Simulation summary

Compound & Symmetry & Functional & Result \\
\hline
Ca2SiS4 & Pnma & diffusion Monte Carlo on cohesion (with LDA's fixed nodes, against r2SCAN) & DMC correction to the cohesive energy 0.02 eV atom⁻¹ \\
monoclinic manganese carbonate & P2/c, No. 13 & r2SCAN+U & rigidity modulus 35 GPa; Young's modulus 94 GPa \\
cubic Co$_3$ZnN & Pm$\bar{3}$m, No. 221 & r²SCAN & rigidity modulus 110 GPa; Young's modulus 282 GPa \\
Ba2CeMnO5 & P21/c & r2SCAN+U & rigidity modulus 26 GPa; Young's modulus 70 GPa \\